DFT results

Cd₂Hg₃Zn₃S₈ in #81 was studied in r2SCAN, where its calculated largest gap near EF equals 1.092 eV and its calculated energy of the lowest unoccupied state relative to the highest occupied state equals 1.092 eV.
A neutral Ga-on-Al antisite in Ga3AlAs2Sb2 in Cmm2 (32-atom cell) was studied in TASK, where its calculated largest gap near EF equals 0.865 eV and its calculated energy of the lowest unoccupied state relative to the highest occupied state equals 0.865 eV.
Cu incorporated on the Ni sublattice in Ni₂SiO₄ in #227 (1 of 8 replaced) was studied in r2SCAN50, where its calculated largest gap near EF equals 8.756 eV, its calculated energy of the lowest unoccupied state relative to the highest occupied state equals 8.756 eV, its total spin magnetic moment of the cell equals 15 μB and its max. atomic spin moment ms equals 1.808 μB.
Pt₂CuS₄ in #10 was studied in HSE06, where its calculated largest gap near EF equals 0.963 eV and its calculated energy of the lowest unoccupied state relative to the highest occupied state equals 0.963 eV.
Within HSE06, a neutral Ga vacancy (site 5 of 7) in InGa7P2As6 in P1 (32-atom cell) is found to have a calculated largest gap near EF of 1.062 eV and a calculated energy of the lowest unoccupied state relative to the highest occupied state of 0.000 eV.
Within HSE06, Mg substituting for In (next to 2 As and 2 P) in In5P2As2Sb in Cm (1 in 15) is found to have a calculated largest gap near EF of 0.408 eV and a calculated energy of the lowest unoccupied state relative to the highest occupied state of 0.000 eV.
Within DD-RSH-CAM, N incorporated on the Se sublattice (4-fold site) in CsYZnSe₃ in #63 (1 of 18 replaced) is found to have a calculated largest gap near EF of 2.978 eV and a max. atomic spin moment ms of 0.216 μB. As measured, undoped CsYZnSe3 (orthorhombic, Cmcm) has a band gap of 2.29 eV (single crystal, (001) face).
Within TASK, Sn incorporated on the Ga sublattice (site 4 of 8) in Ga₈Te₃Se₃S₂ in #8 (1 of 16 replaced) is found to have a calculated largest gap near EF of 0.467 eV and a calculated energy of the lowest unoccupied state relative to the highest occupied state of 0.000 eV.
Pb₃SnSeTe₃ in #25 was studied in DD-PBE0, where its calculated largest gap near EF equals 0.451 eV and its calculated energy of the lowest unoccupied state relative to the highest occupied state equals 0.451 eV.
Within r2SCAN, N substituting for O in Cs2PuO2Cl4 in C2/m (25% N) (remark: doubtful: the cells may be in different spin or electronic states, so their differences needn't come from the stated change) is found to have a calculated largest gap near EF of 0.813 eV and a calculated energy of the lowest unoccupied state relative to the highest occupied state of 0.813 eV.
As incorporated on the O sublattice (2-fold site) in alpha-V₂O₅ (1 of 20 replaced) was studied in DD-PBE0 (remark: doubtful), where its calculated largest gap near EF equals 0.927 eV. As measured, undoped V2O5 (Pmmn) has a band gap of 2.23 eV.
Within HSE06, a neutral C vacancy (site 2 of 3) in Sn2Si4C5Ge in P2 (48-atom cell) is found to have a calculated largest gap near EF of 0.440 eV and a calculated energy of the lowest unoccupied state relative to the highest occupied state of 0.440 eV.
The neutral Ti self-interstitial in Ba₂TiSnO₆ in #225 (calculated in a cell of 40 atoms) was studied in HSE06, where its calculated largest gap near EF equals 1.764 eV, its calculated energy of the lowest unoccupied state relative to the highest occupied state equals 1.462 eV, its total spin magnetic moment of the cell equals 2 μB and its max. atomic spin moment ms equals 0.778 μB.
Within DD-RSH-CAM, Mn incorporated on the Fe sublattice in FeAsO₄ in #5 (1 of 4 replaced) is found to have a calculated largest gap near EF of 6.632 eV, a calculated energy of the lowest unoccupied state relative to the highest occupied state of 6.632 eV, a total spin magnetic moment of the cell of 1 μB and a max. atomic spin moment ms of 4.283 μB.
Pb substituting for In in InGaAl2Sb4 in I-4 (1 in 5) was studied in HSE06, where its calculated largest gap near EF equals 0.832 eV and its calculated energy of the lowest unoccupied state relative to the highest occupied state equals 0.000 eV.
Within r2SCAN, Si incorporated on the Ge sublattice (site 3 of 3) in Ca₅Ge₃O₁₁ in #2 (1 of 6 replaced) is found to have a calculated largest gap near EF of 4.229 eV and a calculated energy of the lowest unoccupied state relative to the highest occupied state of 4.229 eV.